Calculated properties

Al,Y-codoped polar orthorhombic (Pca2_1) HfO2 with Al on 3.12% and Y on 3.12% of the cation sites and compensating vacancies on 1.56% of the O sites, stress-free, one quasi-random Hf30AlYO63 cell, lowest unconstrained path found for polarization reversal in 32 formula units by r2SCAN (remark: not checked against measurements) → ferroelectric switching barrier 43.4 meV per formula unit
La- and Ta-codoped o-ZrO2 (Pca2₁), La at 6.25% and Ta at 6.25% of the cation sublattice, (001) film at -2% biaxial strain, one quasi-random Zr28La2Ta2O64 cell, uniform polarization reversal through the tetragonal structure by HSE06 on r2SCAN+rVV10 geometries (remark: not checked against measurements) → ferroelectric switching barrier 27.1 meV per formula unit
polar orthorhombic Hf0.25Zr0.75O2 (space group 29) with cation-site Ga at 12.5% and compensating O vacancies on 3.12% of the O sublattice, stress-free, one quasi-random Zr21Hf7Ga4O62 cell, uniform polarization reversal with oxygen crossing the cation planes, through Pbcm by PBEsol (remark: not checked against measurements; the polar phase is strongly distorted; includes an atom's hop to another site) → ferroelectric switching barrier 137.0 meV per formula unit, energy of the polarization-reversed state with respect to the starting state, for a fixed dopant arrangement 17.0 meV per formula unit, half of the polarisation reversal 2P_s along the c-axis 76.2 μC/cm²
In-doped wurtzite GaN with In on 16.7% of cation sites, (0001) film at 0% biaxial strain, one quasi-random Ga40In8N48 cell, lowest unconstrained path found for polarization reversal in 48 formula units by r2SCAN (remark: not checked against measurements) → ferroelectric switching barrier 113.1 meV per formula unit